GeBi2S4 in R-3m, sheet, 2 layers by DFT-r2SCAN → calculated energy band gap 1.07 eV